Calculated properties

compound; symmetry; case; method; remark; principal ⁴⁷Ti hyperfine value (smallest in size) [MHz]; principal ⁴⁷Ti hyperfine value (middle in size) [MHz]; principal ⁴⁷Ti hyperfine value (largest in size) [MHz]; core-polarization part of the isotropic ⁴⁷Ti hyperfine coupling [MHz]
anatase O2Ti; I4_1/amd, no. 141; V(Ti) defect, charge 0, spin 1, about C1 symmetry, nucleus: Ti with 6 O at 1.77 to 2.47 Å, 3.36 Å from the atom with the most spin; HSE06; the state is in doubt; 0.45; 0.47; -0.85; 0.01